First-principles data

[PET-OMat-S (machine-learned potential)] In₂CS in R3m, under biaxial strain of +2% in the (0001) plane: strain energy = 7.863 meV atom⁻¹, average in-plane stress (tensile positive) = 2.808 GPa